Computed values

δ-Cr (001), 10.7 Å thick; r2SCAN meta-GGA (remark: doubtful); shortest interatomic distance: 2.191 Å
CaAlSiN3 (P21); HSE06 hybrid DFT; shortest interatomic distance: 1.728 Å
CsThS2F (P21/m); r2SCAN meta-GGA; shortest interatomic distance: 2.187 Å
Ca3YZr2N6 (C2/m); r2SCAN meta-GGA; shortest interatomic distance: 2.262 Å